Computed values

Calculations on wurtzite CdSe (P63mc) (+1.6% biaxial strain in the (0001) plane) with PBEsol yield a unit-cell edge length a of 4.377 angstrom, a c-axis lattice parameter of 6.929 angstrom, a volumetric mass density of 5.529 g/cm^3, an average nearest-neighbor distance of 2.649 angstrom, a min. Se–1NN distance of 2.649 angstrom and a distance from Se to its farthest first-shell neighbor of 2.655 angstrom. Measurements on unstrained CdSe (hexagonal 6mm, P63mc) find a density of 5684 kg/m³, or 5.684 g/cm³. Measurements on unstrained CdSe (wurtzite, P63mc) find a = 4.3, c = 7.002 Å.